First-principles data

Calculations on GaAs (dopant: Be, doping density: 10^18.2/cm³, growth: 600 °C at anion share 0.35) with HSE (33% exact exchange) with PBEsol spin-orbit shift yield an acceptor level above the valence band maximum of 0.0205 eV.
With VASP (PBEsol), we obtain for cubic GaN doped with magnesium to a concentration of 10^15.5 cm⁻³ and annealed at 850 °C after growth at 850 °C, anion share 1 and a hydrogen pressure of 10^0 bar (remark: hydrogen from H2 or its compound with the anion, whichever gives it the lower chemical potential) an acceptor level above the valence band maximum of 0.127 eV.
With HSE (33% exact exchange) with PBEsol spin-orbit and vibrational edge shifts, we obtain for Li- and Cd-doped CuI (N_Li = 10^15.1 cm⁻³, N_Cd = 10^15 cm⁻³, T_growth = 200 °C, anion share = 0.85) an acceptor level above the valence band maximum of 0.150 eV.
Calculations on Zn-doped CuGaSe2 (10^19.4 cm⁻³) grown at 375 °C with an anion share of 1 and a Cu share of 1 with our DFT code (r2SCAN) yield an acceptor level above the valence band maximum of 0.0408 eV.
With VASP (PBEsol with hybrid band edges), we obtain for Cu2O doped to 10^19.6 cm⁻³ with nitrogen, grown at 1100 °C in 10^−0.5 bar of hydrogen with the anion chemical potential a fraction 1 of the way from the anion-poor to the anion-rich limit, and subsequently annealed at 550 °C (remark: hydrogen from H2 or its compound with the anion, whichever gives it the lower chemical potential) an acceptor level above the valence band maximum of 0.512 eV.
Calculations on GeO2 doped to 10^15 cm⁻³ with indium, grown at 1000 °C in 10^−0.5 bar of hydrogen with the anion chemical potential a fraction 0.9 of the way from the anion-poor to the anion-rich limit, and subsequently annealed at 800 °C with VASP (PBEsol with hybrid band edges) (remark: hydrogen from H2 or its compound with the anion, whichever gives it the lower chemical potential) yield an acceptor level above the valence band maximum of 0.112 eV.
Calculations on CuScO2 doped to 10^19.98 cm⁻³ with magnesium, grown at 350 °C in 10^−0.5 bar of hydrogen with anion and copper shares of 0.7 and 1 respectively, and subsequently annealed at 350 °C with VASP (PBEsol with hybrid band edges) (remark: hydrogen from H2 or its compound with the anion, whichever gives it the lower chemical potential) yield an acceptor level above the valence band maximum of 0.256 eV.
Calculations on GaSb (dopant: Cd, doping density: 10^20.45/cm³, growth: 700 °C at anion share 0.75) with HSE (33% exact exchange) with PBEsol spin-orbit shift yield an acceptor level above the valence band maximum of 0.0128 eV.
Calculations on Na- and Be-doped ZnSe (N_Na = 10^17.7 cm⁻³, N_Be = 10^16 cm⁻³, T_growth = 1000 °C, anion share = 0.9) with HSE (33% exact exchange) with PBEsol spin-orbit shift yield an acceptor level above the valence band maximum of 0.0820 eV.
With VASP (PBEsol), we obtain for AlN doped to 10^16.7 cm⁻³ with magnesium, grown at 1400 °C in 10^−2 bar of hydrogen with the anion chemical potential a fraction 0.9 of the way from the anion-poor to the anion-rich limit, and subsequently annealed at 800 °C (remark: hydrogen from H2 or its compound with the anion, whichever gives it the lower chemical potential) an acceptor level above the valence band maximum of 0.253 eV.
Calculations on ZnO doped to 10^17.8 cm⁻³ with lithium, grown at 1050 °C in 10^0 bar of hydrogen with the anion chemical potential a fraction 0.97 of the way from the anion-poor to the anion-rich limit, and subsequently annealed at 1000 °C with VASP (PBEsol with hybrid band edges) (remark: hydrogen from H2 or its compound with the anion, whichever gives it the lower chemical potential) yield an acceptor level above the valence band maximum of 0.400 eV.
With HSE (33% exact exchange) with Kumagai-Oba correction, we obtain for ZnTe (dopant: Li, doping density: 10^19.5/cm³, growth: 1000 °C at anion share 0.85) an acceptor level above the valence band maximum of 0.0447 eV.